[DFT-r2SCAN] CaRh3Zn2 (#191): atomic volume = 16.8 Å^3/atom
[r2SCAN+rVV10] ZrSnSe2 (#166): atomic volume = 26.4 Å^3/atom
[r2SCAN+U] FeSnF4 (P21/c): atomic volume = 14.0 Å^3/atom
[DFT-r2SCAN] Fe5Ge3 (#15): atomic volume = 13.1 Å^3/atom